Crystal, Method, Remark, Migration barrier of the pair of substitutional Cl and a vacancy on Cu sites (along [1-10]) [eV], Migration barrier of the pair of substitutional Cl and a vacancy on Cu sites (along [11-2]) [eV]
Cl diffusion along the Σ3 (111)[1-10] symmetric tilt grain boundary in fcc Cu, r2SCAN, this method missed its lab check, 1.10, 1.10